Simulation summary

PBE+D3(BJ) run on rock-salt SnSb, +0.8% (001) biaxial strain finished: lowest zone-center optical phonon frequency (negative if imaginary) = 68.45 cm^-1
MACE-MPA-0 (machine-learned potential) run on In4P2AsSb [P-4m2], at 8 GPa finished: lowest zone-center optical phonon frequency (negative if imaginary) = 35.11 cm^-1
PBE+D3(BJ) run on HfTe2, 2D form (remark: doubtful) finished: lowest zone-center optical phonon frequency (negative if imaginary) = 93.45 cm^-1
GGA-PBEsol run on Ge2ZrSnO6 [R3m], under 3 GPa finished: lowest zone-center optical phonon frequency (negative if imaginary) = 65.55 cm^-1, average electronic part of the relative permittivity = 4.991, directionally averaged long-wavelength refractive index = 2.234, birefringence (ne − no) = -0.066
GGA-PBEsol run on SnGeSeTe [Pmm2], +0.75% (001) biaxial strain finished: lowest zone-center optical phonon frequency (negative if imaginary) = 22.89 cm^-1
r²SCAN run on spinel CdCr2S4 [Fd-3m] finished: lowest zone-center optical phonon frequency (negative if imaginary) = 96.25 cm^-1
PBE+D3(BJ) run on MgZnCl4 [C2/m], +1.6% (100) biaxial strain finished: lowest zone-center optical phonon frequency (negative if imaginary) = 87.56 cm^-1
GGA-PBE run on BiSbSe3, sheet finished: lowest zone-center optical phonon frequency (negative if imaginary) = 42.86 cm^-1
GGA-PBE run on AlGaP2 [P-4m2], -0.75% strain applied along the [110] axis finished: lowest zone-center optical phonon frequency (negative if imaginary) = 122.2 cm^-1
GGA-PBEsol run on GaN, +1.6% (11-20) biaxial strain finished: lowest zone-center optical phonon frequency (negative if imaginary) = 135.8 cm^-1, average electronic part of the relative permittivity = 6.057, directionally averaged long-wavelength refractive index = 2.461 [experimental value: unstrained GaN (P63mc): electronic permittivity = 5.35; unstrained GaN (wurtzite, P63mc): refractive index = 2.4 (at 555 nm, 300 K)]
GFN1-xTB (tight binding) run on In4P2AsN [R3m] finished: lowest zone-center optical phonon frequency (negative if imaginary) = 20.23 cm^-1
r²SCAN run on SD-Li2PNO2, +3% (010) biaxial strain finished: lowest zone-center optical phonon frequency (negative if imaginary) = 193.9 cm^-1, average electronic part of the relative permittivity = 2.829, directionally averaged long-wavelength refractive index = 1.682
CHGNet 0.3.0 (machine-learned potential) run on WMoO6 [Amm2] finished: lowest zone-center optical phonon frequency (negative if imaginary) = -68.64 cm^-1
GGA-PBEsol run on HfSSe, 2D form finished: lowest zone-center optical phonon frequency (negative if imaginary) = -25.97 cm^-1
PET-MAD-S 1.6 (machine-learned potential) run on KNaI2 [R-3m], -3% biaxial strain in the (0001) plane finished: lowest zone-center optical phonon frequency (negative if imaginary) = 55.62 cm^-1
GGA-PBEsol run on B1 PbS, -0.75% strain applied along the [001] axis finished: lowest zone-center optical phonon frequency (negative if imaginary) = 72.44 cm^-1